DFT results

r2SCAN meta-GGA gives BaCuScTe3 in Cmcm a K$_0$ of 42 GPa.